Calculations on tetragonal Ru$_{2}$Cu (space group #139) with DFT-r2SCAN (remark: doubtful) yield a total EPC strength λ of 0.295. Calculations on orthorhombic NiTe (space group #63) with DFT-r2SCAN yield a total EPC strength λ of 0.277 and a mean free path of electrons at 300 K of 9.409 nm. Calculations on monoclinic Ti$_{3}$CN$_{2}$ (space group #8) with DFT-PBEsol (remark: doubtful) yield a total EPC strength λ of 1.035 and a mean free path of electrons at 300 K of 1.138 nm. With DFT-r2SCAN, we obtain for orthorhombic Mo$_{2}$CSi (space group #44) (remark: doubtful: the cells may differ in a second way, such as a distortion that only some of them made, so their differences needn't come from the stated change) a total EPC strength λ of 0.851 and a mean free path of electrons at 300 K of 2.592 nm. Calculations on orthorhombic RhPtZnIn (space group #47) with DFT-r2SCAN yield a total EPC strength λ of 0.159 and a mean free path of electrons at 300 K of 25.32 nm. Calculations on orthorhombic HfTaB$_{2}$ (space group #38) with DFT-PBEsol yield a total EPC strength λ of 0.302 and a mean free path of electrons at 300 K of 10.25 nm. Calculations on PtPdIn (space group C2/m) with DFT-r2SCAN yield a total EPC strength λ of 0.192 and a mean free path of electrons at 300 K of 18.12 nm. With DFT-r2SCAN, we obtain for cubic CaScZnGa (space group #216) a total EPC strength λ of 0.352 and a mean free path of electrons at 300 K of 7.950 nm. With DFT-r2SCAN, we obtain for cubic RuIr$_{3}$ (space group #221) a total EPC strength λ of 0.459 and a mean free path of electrons at 300 K of 7.652 nm. Calculations on orthorhombic VNiSi (space group #74) with DFT-r2SCAN yield a total EPC strength λ of 0.317 and a mean free path of electrons at 300 K of 4.129 nm. Calculations on orthorhombic VWP$_{2}$ (space group #44) with DFT-r2SCAN yield a total EPC strength λ of 0.350 and a mean free path of electrons at 300 K of 6.592 nm. Calculations on cubic CaYIr$_{4}$ (space group #216) with DFT-r2SCAN (remark: doubtful) yield a total EPC strength λ of 1.805 and a mean free path of electrons at 300 K of 1.340 nm.